Simulation summary

According to LDA+SOC, a (001) film of Au3In (about 10 Å thick) has a calculated band gap of 0.00 eV.
According to rev-vdW-DF2, monoclinic SbSe2 (C2/m) has a calculated band gap of 0.48 eV.
According to HISS+SOC, YFe2AsP (Fmm2) has a calculated band gap of 0.00 eV.
At the DFT (PBEsol) level, Y2Rh2Au (P4/mbm) shows a calculated band gap of 0.00 eV.
At the HSE06 hybrid DFT level, tetragonal HoFe2B2 (I4/mmm) shows a calculated band gap of 0.00 eV.
According to r2SCAN+SOC, tetragonal SrPtZn (P4/nmm) has a calculated band gap of 0.00 eV.
According to DFT-LDA, tetragonal BaMg2AgSi (I4mm) has a calculated band gap of 0.00 eV.
According to DFT (PBEsol), tetragonal Ba2Sr2S3O (I4/mmm) has a calculated band gap of 1.95 eV.
According to HSE06 hybrid DFT, triclinic ordered Cd0.2Mg0.6Zn0.2O (P1) has a calculated band gap of 3.41 eV.
According to HSEsol, a (110)-oriented tetragonal Y2PtAg surface (P4/mmm) (7.4 Å thick film) has a calculated band gap of 0.00 eV.
At the HSE06 hybrid DFT level, the (110) surface of Fe4Pt3Ni (P4/mmm) (5.6 Å film) shows a calculated band gap of 0.00 eV.
At the HISS level, a two-dimensional crystal of monoclinic InSbTe2 (P2_1/m) (N = 2 layers) shows a calculated band gap of 0.00 eV.
According to HSE06 hybrid DFT, a sheet of ZrSnSe4 (Imm2) (1 layer) has a calculated band gap of 1.47 eV.
At the HSE06 hybrid DFT level, orthorhombic Y3ScIn2N6 (Pmmm) shows a calculated band gap of 1.73 eV.
At the HSE06 hybrid DFT level, monoclinic NiRhCo8Pt (Cm) shows a calculated band gap of 0.00 eV.
According to HSE12s, a (001)-oriented film of RhPtPd4 (slab thickness of about 13 Å, surface indexed in the ordered cell) has a calculated band gap of 0.00 eV.
At the r2SCAN meta-GGA level, a (11-20)-oriented rhombohedral YSc2N surface (R-3m) (8.1 Å thick film) shows a calculated band gap of 0.00 eV.
At the r2SCAN meta-GGA level, a (110)-oriented tetragonal Ta3VW4 surface (P4/mmm) (4.5 Å thick film) shows a calculated band gap of 0.00 eV.
According to r2SCAN meta-GGA, a (11-20)-oriented hexagonal Mo2CSi surface (P-6m2) (4.4 Å thick film) has a calculated band gap of 0.00 eV.
According to r2SCAN+rVV10, CaPd4Ga6 (P-6m2) has a calculated band gap of 0.00 eV.
At the r2SCAN meta-GGA level, the (100) surface of Zr3Nb2N5 (C2/m) (9.2 Å film) shows a calculated band gap of 0.00 eV.
At the HSE06 hybrid DFT level, a (100)-oriented tetragonal RhCoP surface (P4/nmm) (14.0 Å thick film) shows a calculated band gap of 0.00 eV.
According to DFT (PBEsol), the (11-20) surface of LaRhCuZn (R3m) (8.5 Å film) has a calculated band gap of 0.00 eV.
According to TM, tetragonal AgTlI2 (I4/mcm) has a calculated band gap of 1.64 eV.